At the r²SCAN level, an added chlorine atom in amorphous Ti35Si22N43 (mean across supercells, equilibrium occupancy θ = 0.5 at the most stable site, ideal Cl2 gas) (remark: not checked against measurements; a site's energy may be too low, if the glass itself settled; a most stable site has a host atom moved to another place, and a lower one may have been missed; the glass itself settled at a site, which makes this unsure; a learned potential made the glass) shows a lg(p_gas/bar) at 25 °C of -47.0, a lg(p_gas/bar) at 100 °C of -35.7 and a lg(p_gas/bar) at 400 °C of -15.9.